According to PBE, a (001)-oriented anatase hafnium oxide surface (10.6 Å thick layer) has a surface energy γ of 1.2 J/m2. According to PBEsol, N6Nb5Ta in P-6m2 has a formation energy of -1.4 eV atom⁻¹. At the PBEsol level, Ga substituting for Si (site 1 of 2) in TaNbSi2C4 in P3m1 (1 in 8) shows a substitution energy E_sub of 0.8 eV. At the LDA level, Fe2PBr in P4mm shows a magnetic moment per atom of 1.2 Bohr magnetons per atom. According to PBE+D3(BJ), Janus PtSSe in P3m1 has an average volume per atom of 18 Å³/atom. At the r²SCAN+D3(BJ) level, a sheet of 2H-WSSe in P63mc (4 layers) shows an average distance from each atom to its closest neighbor of 2.449 angstrom, a geometric thickness (center to center of the outermost atoms) of 22.37 angstrom and a mean layer spacing of 6.380 angstrom. At the PBE level, MgSnGeSiN4 in P1 shows a D_calc of 4.817 g cm⁻³, an average distance from each atom to its closest neighbor of 1.903 angstrom, an a-axis lattice constant of 5.481 angstrom, a unit cell dimension b of 5.487 angstrom, a unit-cell parameter c of 6.873 angstrom and a mean interatomic distance between magnesium and its 4 nearest neighbouring atoms of 2.158 angstrom. At the HSE06 level, a (11-20)-oriented CuPt-ordered InP0.5As0.5 surface (4.2 Å thick layer) shows an E_vac − E_VBM of 5.6 eV.